compound & symmetry & system & theory & remark & result \\
\hline
cubic gallium arsenide & - & Ga-on-As antisite defect neighboring Be incorporated on the Ga sublattice (GaAs–BeGa), q = +1 & r2SCAN & such values missed their lab check; the ground state's spin is unsure; one k-point can split like atoms by about 0.3 eV & initial-state As 3d binding-energy shift from the perfect crystal (one atom 2.6 Å from the defect's centre) 0.14 eV; initial-state As 3d binding-energy shift from the perfect crystal (mean over 2 atoms 2.9 Å from the defect's centre) 0.08 eV; initial-state As 3d binding-energy shift from the perfect crystal (mean over 2 atoms 4.1 Å from the defect's centre) 0.17 eV; initial-state As 3d binding-energy shift from the perfect crystal (mean over 2 atoms 4.5 Å from the defect's centre) 0.42 eV; initial-state As 3d binding-energy shift from the perfect crystal (mean over 2 atoms 5.2 Å from the defect's centre) 0.25 eV; initial-state As 3d binding-energy shift from the perfect crystal (one atom 5.5 Å from the defect's centre) 0.42 eV \\
zinc-blende AlAs & F-43m & Si on Al's site next to Si on Al's site, charge 0 & r2SCAN & such values missed their lab check; one k-point can split like atoms by about 0.3 eV & initial-state As 3d binding-energy shift from the perfect crystal (one atom 1.8 Å from the defect's centre) -0.21 eV; initial-state As 3d binding-energy shift from the perfect crystal (mean over 2 atoms 2.5 Å from the defect's centre) 0.13 eV; initial-state As 3d binding-energy shift from the perfect crystal (one atom 3.4 Å from the defect's centre) 0.11 eV; initial-state As 3d binding-energy shift from the perfect crystal (mean over 2 atoms 3.8 Å from the defect's centre) 0.49 eV; initial-state As 3d binding-energy shift from the perfect crystal (one atom 5.0 Å from the defect's centre) -0.09 eV; initial-state As 3d binding-energy shift from the perfect crystal (one atom 5.3 Å from the defect's centre) 0.46 eV \\